Formula; Space group; System; Theory; Remark; Result
ScBiTe3; -; sheet; DFT-HSE06; -; "computed widest gap near the Fermi level 1.813 eV; computed gap between filled and empty levels 1.813 eV"
tetragonal AgAlSe₄Si; I4̄; -; DFT-PBEsol; -; mean electron effective mass 0.20 electron masses
FeTi2Si2; P4/mbm; -; DFT (LDA); -; net magnetic moment 0.33 μB per atom
hexagonal Cr₃Nb₃Ta; P6mm; -; HISS; -; "density of states within about 0.4 eV of the Fermi level 0.554 states/eV per atom; energy of mixing from Ta4Cr3 and Nb4Cr3 in the P6/mmm structure -3.386 meV/atom"
CaMgIn; P4/nmm; (100) surface, 13.3 Å film; BEEF-vdW; -; surface energy 0.73 J/m²
monoclinic CHf₄N₆Zr₃; Cm; O atom occupying a N lattice site (ON) (site 6 of 6), 1/18 substitution; DFT-r2SCAN; -; density of states within about 0.4 eV of the Fermi level 0.297 states/eV per atom
Zr3NbN4; R-3m; (11-20) surface, 6.4 Å film; DFT-HSE06; doubtful: it includes the strain energy of another functional's geometry; surface energy 2.74 J/m²
ZrTaCo4; F-43m; Ti substituting for Zr, 1 in 4; PBEsol+DMFT; -; "largest lasting moment of a d shell in the paramagnet 0.311 μB; largest instantaneous moment of a d shell 1.628 μB"
tetragonal GaPt₂SiY(100); P4/nmm; slab thickness = 6.2 Å; DFT-r2SCAN; -; computed band gap 0.00 eV
rhombohedral As₂In₅N₃(112̄0); R3̄m; slab thickness = 6.9 Å; DFT-PBEsol; -; density of states within about 0.2 eV of the Fermi level 0.255 states/eV per atom
monoclinic AlFeI₂Y₂; Cm; -; HSE06+D3(BJ); -; computed band gap 0.00 eV
rhombohedral BaIn₂Mg₂Sr₂(112̄0); R3̄m; slab thickness = 5.2 Å; DFT-PBEsol; -; work function 2.79 eV
Zr3PdNiCuAl3; P-6; -; DFT-r2SCAN; -; density of states within about 0.4 eV of the Fermi level 0.580 states/eV per atom
monoclinic Ag₂Si₄Y₃; C2/m; neutral native Si interstitial (Siᵢ), vs. pure elements, 27 atoms/cell; DFT (LDA); doubtful: it includes the strain energy of another functional's geometry; formation energy 0.81 eV
rhombohedral MoN₂Zr; R3̄; neutral antisite Mo on the Zr sublattice (MoZr) (site 2 of 2), vs. pure elements, 48 atoms/cell; DFT-r2SCAN; doubtful: it includes the strain energy of another functional's geometry; formation energy 2.01 eV
monoclinic C₂TaZr; C2/m; -; MACE-MPA-0 (machine-learned potential); -; formation energy -0.81 eV per atom
monoclinic Bi₂O₂Sr₂Te₃; C2/m; neutral antisite Bi on the Sr sublattice (BiSr), vs. pure elements, 27 atoms/cell; DFT-PBEsol; -; formation energy 4.39 eV
rhombohedral GaLaO₃; R3̄c; Mo atom occupying a Ga lattice site (MoGa), 1/8 substitution; DFT-HSE06; -; "computed gap between filled and empty levels 3.143 eV; net spin moment of the cell 3 μB; largest spin moment on one atom 1.828 μB"
tetragonal AsLaNiRhSn; P4/nmm; -; r2SCAN+rVV10; -; density of states within about 0.2 eV of the Fermi level 0.566 states/eV per atom
WNiSi; Pnma; -; DFT-r2SCAN; -; formation energy -0.35 eV per atom
orthorhombic Ag₃Cu₂Sc; Imm2; -; MS2; doubtful: it includes the strain energy of another functional's geometry; formation energy -0.11 eV per atom
V3W; Fm-3m; (110) surface, 8.5 Å film; DFT-r2SCAN; -; "mean distance to the nearest neighbour 2.523 Å; distance between the film's outermost nuclei 6.241 Å; shortest distance between two atoms 2.499 Å"
orthorhombic Pt₂Ta; Immm; neutral Ta vacancy (VTa), 27 atoms per supercell; DFT-HSE06; -; density of states within about 0.4 eV of the Fermi level 0.418 states/eV per atom
AlB2; P6/mmm; (10-11) surface, 14.2 Å film; DFT-HSE06; doubtful; work function 4.38 eV